Crystal  Symmetry  Case  Functional  Remark  Isotropic ²⁹Si hyperfine coupling a [MHz]  Axial ²⁹Si hyperfine coupling b (A∥ = a + 2b) [MHz]
diamond cubic silicon  Fd3̄m  complex of a substitutional Pt impurity and a substitutional Sb impurity, charge 0, spin 1/2, about Cs symmetry, nucleus: Si with 4 Si at 2.35 to 2.37 Å, 5.94 Å from the atom with the most spin, mean of 2 alike  hybrid DFT (HSE06)  the isotropic part lacks core polarization  -20.7  -2.61
3C-silicon carbide  -  Be dopant on a Si site, 3C polytype, charge -1, spin 1/2, about C3v symmetry, nucleus: Si with 4 C at 1.88 to 1.89 Å, 4.64 Å from the atom with the most spin, mean of 3 alike  r2SCAN on HSE06 geometries  the isotropic part lacks core polarization  -2.41  -1.08
β-Si3N4  P63/m  Al on Si's site next to Hf on Si's site, charge 0, spin 1/2, about Cs symmetry, nucleus: Si with 4 N at 1.73 to 1.75 Å, 3.26 Å from the atom with the most spin, mean of 2 alike  DD-PBE0 on HSE06 geometries  the isotropic part lacks core polarization  4.42  -0.49
Si2N2O  Cmc21  Mn on Si's site, charge 0, spin 3/2, about C1 symmetry, nucleus: Si with 1 O at 1.62 Å and 3 N at 1.72 to 1.73 Å, 3.13 Å from the atom with the most spin  hybrid DFT (HSE06)  the isotropic part lacks core polarization  -7.99  -0.83
low quartz (silicon dioxide)  -  complex of a Hf dopant on a Si site and a Mg dopant on a Si site, charge -1, spin 1/2, about C1 symmetry, nucleus: Si with 4 O at 1.61 to 1.65 Å, 4.15 Å from the atom with the most spin  r2SCAN on HSE06 geometries  HSE06, which gave the structure, may spread the hole too far; the isotropic part lacks core polarization  1.05  -0.19